DFT results

At the ωB97M-V//ωB97X-D3(BJ) level, the gas-phase dissociation Sn(OAc)⁻ (rearranged) → Sn + OAc⁻ (remark: not checked against measurements; an atom's spin-orbit lowering may be too small) shows a dissociation energy (T = 0 K) of 1.63 eV.

According to PBE0-D3(BJ) on r2SCAN+rVV10 geometries, one Ar atom in a-Al2O3 (at one cell's bottleneck, centred 2.03 Å from the nearest atom of the undisturbed glass, closest contact Ar to Al 2.37 Å) (remark: not checked against measurements; a learned potential made the glass; bonds of the glass change; the gas only turns or shifts at the saddle) has an Ea for permeation (highest transition state on the easiest route through the glass vs. the free gas) of 4.65 eV and a migration energy Em (deepest site to the peak of the lowest-barrier path across the glass) of 2.94 eV.

At the HSE06 level, B on Si's site next to Ge on Si's site in α-quartz SiO2 (space group P3221) (charge 0, spin 1/2, about C1 symmetry, nucleus: Si with 4 O at 1.61 to 1.62 Å, 3.33 Å from the atom with the most spin) (remark: the isotropic part lacks core polarization) shows an isotropic ²⁹Si hyperfine parameter A_iso of 0.08 MHz and an A_dip(²⁹Si) (A∥ = A_iso + 2A_dip) of -0.39 MHz.

According to optB88-vdW//r2SCAN+rVV10, tricarbonyl(2,3-dimethylbutadiene)ruthenium adsorbed on a full inhibitor layer of acetylacetone (enol) (bound by Hacac → C5H7O2* + ½ H2; 2.7 per nm²) on clean Cu(111) surface (1.48 nm² cell) (remark: not checked against measurements; the inhibitors move aside, over an unknown barrier) has an E_ads of the molecule (negative = bound) of -0.67 eV.

According to PBEsol ΔSCF on r2SCAN+rVV10 geometries, a Cl atom (in Cl4Mo; bonded to Mo, and to Ni of the surface) of reacted MoCl5 (split into Cl4Mo (on Ni and Si) and Cl (on Si)) on bare NiSi(010), in the setting Pnma, whose b is the shortest axis (coverage 0.89 per nm²) (remark: its lab check passed, but had no case like this; the thin slab distorts; the surface is metastable, as it has a lower form; other products may be lower) has a binding energy of the Cl 2p3/2 photoemission line (zero at the Fermi level, calibrated using one measured line) of 198.43 eV.

According to harmonic transition-state theory on rev-vdW-DF2, the reaction Mo(N(CH3)2)* + H* → Mo* + HN(CH3)2* on Si-terminated hexagonal MoSi2(10-11) (remark: this method missed its lab check on barriers; the saddle is only one stage's, and another may be higher; DFT didn't follow the whole path) has a log10 of the forward reaction rate per site in s⁻¹ at unit coverages and 200 °C of -4.9, a log10 of the forward reaction rate per site in s⁻¹ at unit coverages and 300 °C of -1.8, a log10 of the forward reaction rate per site in s⁻¹ at unit coverages and 400 °C of 0.3 and a log10 of the site-normalized backward rate constant in s⁻¹ at unit coverages, 300 °C of 6.2.

According to r2SCAN-D4//ωB97X-D3(BJ), the gas-phase dissociation Ru(CO)3(tBu-dad) → Ru(CO)2(tBu-dad) + CO (tBu-dad: 1,4-di-tert-butyl-1,4-diazabutadiene) (remark: not checked against measurements; a ground state's spin is unsure) has a dissociation energy at 0 K of 1.82 eV.

At the r2SCAN+rVV10 level, TiCl4 on a GaAs(110) slab terminated by one OH per top Ga atom and one H per top As atom (coverage 0.74 per nm², intact) (remark: the surface is metastable, as it has a lower form; at best metastable, as a reacted form is lower in r2SCAN+rVV10) shows a closest bonding distance of adsorbate Ti to surface O of 2.08 Å, a min. d(H···Cl), H-bond with surface O-H as the donor of 2.45 Å and a largest Δr(Ti–Cl) upon adsorption of 0.079 Å.

At the r2SCAN level, a Zn atom (bonded to 4 O; 2.28 Å from the defect) at an O vacancy holding two H (charge +2; as one H on metal and a hydroxyl; the missing O was bonded to 4 Zn; nearest metals Zn at 2.0 Å, Zn at 2.3 Å, Zn at 2.3 Å, Zn at 2.3 Å and Zn at 3.5 Å) in non-crystalline In–Ga–Zn oxide with [In]:[Ga]:[Zn] = 1:1:4 (remark: not checked against measurements; a learned potential made the glass; without the cell's charged background, about 0.2 eV higher per unit of positive charge; with the core hole its sign may differ) shows a ΔEB(Zn 1s, initial state) with respect to the pristine-film Zn average of 0.60 eV and a Zn 1s binding energy shift in the initial-state approximation, relative to the same atom without the defect of 0.61 eV.

According to r2SCAN, an O atom (neighbours Ga at 1.87 Å (which has 4 O), Zn at 1.93 Å (4 O), In at 2.06 Å (3 O); 3.46 Å from the defect) at an O vacancy (charge +1; the missing O was bonded to 1 In, 1 Ga and 2 Zn; nearest metals In at 1.8 Å, Zn at 2.4 Å, Zn at 2.4 Å, Ga at 2.7 Å and Zn at 3.4 Å) in non-crystalline In–Ga–Zn oxide with [In]:[Ga]:[Zn] = 1:1:2 (remark: not checked against measurements; a learned potential made the glass; this form is never the stable one in HSE06) has an isotropic hyperfine interaction constant of the ¹⁷O nucleus of -32.3 MHz, a smallest-magnitude ¹⁷O A-tensor principal component of -20.2 MHz, a principal value of A(¹⁷O) with the second-largest magnitude of -20.4 MHz and a largest-magnitude principal value of the ¹⁷O hyperfine tensor of -56.5 MHz.

At the r2SCAN with HSE06 band edges level, a nitrogen-for-oxygen substitution (N_O) in tetragonal BaTiO3 (space group P4mm) (on the 2c site with 2 Ti neighbours at a mean 1.99 Å) (remark: the perfect host is probably unstable at 0 K; a charge may not be stable; the host's gap is unsure; this method missed its lab check) shows a (3+/4+) charge transition level above the VBM of 1.06 eV, a (3+/4+) charge transition level below the CBM of 2.24 eV, a (2+/3+) charge transition level above the VBM of 1.18 eV and a (2+/3+) charge transition level below the CBM of 2.13 eV.

According to transition-state theory on r2SCAN+rVV10, the reaction Na-O + H2O → Na-OH + H-O of one molecule with one Na-O bond in a-Na2Si2O5 (at one 2.2 Å bond picked as typical, with the attacked Na bonded to 6 O, and the leaving O to 1 Si and 3 Na at angles of 93°, 103° and 124° to the bond) (remark: not checked against measurements; a learned potential made the glass; other bonds change too; includes the molecule's move from another atom, where it may react more easily; the attacked bond doesn't fully break; no tunnelling or back reaction) has a decadic logarithm of the kinetic prefactor in s⁻¹ with the zero-point vibrational term at 25 °C of 12.8, a decadic logarithm of the kinetic prefactor in s⁻¹ with the zero-point vibrational term at 400 °C of 12.8 and a decadic logarithm of the kinetic prefactor in s⁻¹ with the zero-point vibrational term at 900 °C of 12.9.

At the HSE06 ΔSCF on r2SCAN geometries level, a Zn atom (neighbours O at 1.94, 1.94, 1.96 and 2.04 Å; nearest metal Zn at 2.97 Å) in non-crystalline In–Ga–Zn oxide with [In]:[Ga]:[Zn] = 5:1:3 (defect-free, quenched sample 2) (remark: not checked against measurements; a learned potential made the glass) shows a ΔBE(Zn 2p) relative to the Zn mean in the defect-free film of -0.18 eV.

At the B2GP-PLYP-D3(BJ)//ωB97X-D3(BJ) level, the gas-phase DEA reaction ZnClBr + e⁻ → ZnCl + Br⁻ (remark: not checked against measurements) shows a 0 K thermochemical limit for the reaction of 0.57 eV.

According to PBEsol on r2SCAN+rVV10 geometries, an isolated slab with 6 metal-atom layers built from bulk P42/nmc HfO2 in the (001) orientation (indexed on a 3.6 × 3.6 × 5.2 Å cell, bare) (remark: not checked against measurements) has a γ_surf (mean of both faces) of 1.44 J/m2, a total energy relative to the bulk m-phase (P21/c) of 516.6 meV per cation, an E_rel of the parent crystal (reference: bulk monoclinic P21/c) of 134.8 meV per cation and an absolute vacuum-level difference between the two surfaces of 0.00 eV.

According to r2SCAN+rVV10, tetrakis(dimethylamido)zirconium adsorbed on a full inhibitor layer of butanethiol (bound by BuSH → C4H9* + S* + ½ H2; 2.7 per nm²), less one molecule per cell, on clean W(110) surface (1.48 nm² cell) (remark: its electronic state is in doubt) has a shortest hydrogen–tungsten distance, from the molecule to the surface of 2.35 Å, a height of the precursor's Zr relative to the undisturbed layer's topmost non-H atom of 1.4 Å and a sum of the Bader net atomic charges over the adsorbed molecule of -0.02 e.

According to PBEsol, antisite disorder in Ni2Si (space group Pnma) (long-range order parameter 0.51, where 1 is ordered and 0 random) (remark: the lattice partly rebuilt itself on relaxing; a cell changed shape, which a film might not allow) has a typical Si–Si nearest-neighbor distance of 2.56 Å, a typical interatomic distance from silicon to the closest nickel atom of 2.30 Å and a typical Ni–Ni nearest-neighbor distance of 2.43 Å.

According to harmonic transition-state theory on RPBE//rev-vdW-DF2, the reaction CH3C(O)CHC(CH2)O* → CH3C(O)CHC(CH)O* + H* on Si-terminated CoSi2(111) (remark: the surface itself rearranges) has a log10 k_fwd (s⁻¹) at 200 °C of 5.3, a log10 k_fwd (s⁻¹) at 300 °C of 6.6, a log10 k_fwd (s⁻¹) at 400 °C of 7.6 and a log10 of the site-normalized backward rate constant in s⁻¹ at unit coverages, 300 °C of 6.5.

According to HSE06 on r2SCAN geometries, a Ga atom (bonded to 4 O at 1.80 to 1.88 Å) in non-crystalline In–Ga–Zn oxide with [In]:[Ga]:[Zn] = 2:2:1 (defect-free, quenched sample 8) (remark: such values missed their lab check; a learned potential made the glass) has a C_Q (e²qQ/h) of ⁷¹Ga of -17.1 MHz.

At the PBEsol on rescaled r2SCAN geometries level, a free-standing 0.24 nm thick (100) film of PtAl (space group P213) (2 atomic layers, both faces Al/Pt-terminated and cut 0.92 Å above the next Al/Pt layer, 300 K, current along the less conductive in-plane <100> axis) (remark: not checked against measurements) shows a ballistic Landauer conductance per unit width at μ − EF = -0.2 eV of 3.99 G₀/nm, a ballistic Landauer conductance per unit width at μ − EF = -0.1 eV of 4.06 G₀/nm, a ballistic Landauer conductance per unit width at μ − EF = +0.1 eV of 4.18 G₀/nm and a ballistic Landauer conductance per unit width at μ − EF = +0.2 eV of 4.22 G₀/nm.

At the PBEsol level, randomly placed interstitial O atoms in NbSi2 (space group P6222) (12.2 per 100 lattice sites) shows a typical O–O nearest-neighbor distance of 3.30 Å, a typical interatomic distance from oxygen to the closest niobium atom of 2.11 Å, a typical interatomic distance from oxygen to the closest silicon atom of 1.70 Å, a typical Nb–Nb nearest-neighbor distance of 3.21 Å, a typical interatomic distance from niobium to the closest silicon atom of 2.59 Å and a typical Si–Si nearest-neighbor distance of 2.51 Å.

According to transition-state theory on r2SCAN+rVV10, butyl(dimethylamino)dimethylsilane adsorbed on a-Si3N4 with 4.3 NH2/nm² and 4.3 NH/nm² (2.33 nm² cell, gas at 10 Pa) (remark: not checked against measurements; one patch of a glass that a learned potential made; the slab has a lower form) has a log10 θeq of the intact molecule at 250 °C, neglecting reactions of -7.7.

According to PBEsol, antipolar orthorhombic (Pbca) ZrO2 with Y on 6.25% of the cation sites, Si on 3.12% of the cation sites and compensating vacancies on 1.56% of the O sites (stress-free, one quasi-random Zr29Y2SiO63 cell) (remark: not checked against measurements) has an energy relative to the polar orthorhombic Pca2_1 phase of -1.3 meV per formula unit.

According to r2SCAN, the oxygen-silicon pair (O_i–Si_Ga) in InGaZnO4 (space group P2/m) (Ga and Zn ordered in rows, charge +1, C1 but nearly Cs symmetry, local vibrational mode: the 4th highest of 4, mainly a stretch of Si-O) has a mode kinetic energy fraction on O at 1.69 Å from the defect Si atom (higher value of 2 such neighbors) of 0.24, a mode kinetic energy fraction on O at 1.71 Å from the defect's Si of 0.22, a fraction of the mode's kinetic energy on an O atom 1.69 Å from the defect's Si (smaller fraction of 2 such atoms) of 0.21, a KE(defect O)/KE(mode) of 0.19, a mode kinetic energy fraction on O at 1.81 Å from the defect's Si of 0.07 and a KE(defect Si)/KE(mode) of 0.03.